tetragonal PbSi3 (P-4m2) was studied in DFT (r2SCAN), where its enthalpy of formation equals 0.29 eV per atom.
Within r2SCAN+rVV10, against HSE06's band edges, a C(As) center in scheelite-type NdAsO4 (remark: 4f levels left out) is found to have an EC − ED of 4.56 eV.
tetragonal Cu2ZnSiTe4 (I-4) was studied in DFT (r2SCAN), where its mass per unit volume equals 5.71 g/cm^3, its decomposition energy (negative if stable) equals 9 meV per atom and its cohesive energy Ec equals 3.11 eV per atom. When Cu2ZnSiTe4 (stannite, I-42m) is measured, the density is 5.77 g/cm³ (300 K, X-ray).
Within DFT (r2SCAN), orthorhombic CeRu2CP (Cmcm) is found to have a G of 83 GPa and an elastic modulus of 218 GPa.